According to RPBE, one Pt adatom at the A step of Zr(0001), the step with a square microfacet (remark: the same calculation in r2SCAN+rVV10 missed its lab check on metal adatoms; the slab's magnetism may be an artefact) has an adsorption energy at the step's foot, from the free atom (negative if bound) of -7.118 eV.